{"compound": "all-amorphous HfO2-on-InGa3Zn2O8 stack", "system": "O vacancy (charge 0; 2.5 Å into the amorphous InGa3Zn2O8 from the interface; nearest its centre are Zn at 1.6 Å, In at 1.6 Å and Ga at 2.1 Å) in a stack", "method": "PBEsol on HSE06 geometries", "remark": "atoms' shifts narrowly missed their lab check; one small model of the interface", "initial-state Zn 2p binding-energy shift caused by the defect (one atom 1.6 Å from the defect's centre) [eV]": 0.81, "initial-state In 3d binding-energy shift caused by the defect (one atom 1.6 Å from the defect's centre) [eV]": 0.65, "initial-state Ga 2p binding-energy shift caused by the defect (one atom 2.1 Å from the defect's centre) [eV]": 0.60, "initial-state O 1s binding-energy shift caused by the defect (one atom 2.7 Å from the defect's centre) [eV]": 0.21, "initial-state Ga 2p binding-energy shift caused by the defect (one atom 2.8 Å from the defect's centre) [eV]": 0.14, "initial-state O 1s binding-energy shift caused by the defect (one atom 2.8 Å from the defect's centre, the lower in value of 2 sorts there) [eV]": 0.06}